Simulation summary

Task: estimate the BLYP result for Na2Pd3O4 in Immm (+1% uniaxial strain along [001]).
Answer: strain energy E_s 0.186 meV atom⁻¹ and applied uniaxial stress (σ > 0 for tension) 0.915 GPa

Task: estimate the PET-MAD-S 1.6 (machine-learned potential) result for TiS in P63/mmc (-1.2% uniaxial strain along [1-100]).
Answer: strain energy E_s 1.093 meV atom⁻¹ and applied uniaxial stress (σ > 0 for tension) -1.876 GPa

Task: estimate the rVV10 result for gamma-GaSe (+4.5% shear, axes [11-20] and [1-100]).
Answer: strain energy E_s 5.159 meV atom⁻¹ and shear stress 1.432 GPa

Task: estimate the r2SCAN+rVV10 result for MgMoSe4 in C2/c (+3% biaxial strain in the (010) plane).
Answer: strain energy E_s 10.62 meV atom⁻¹ and average in-plane normal stress (+ tensile, − compressive) 2.338 GPa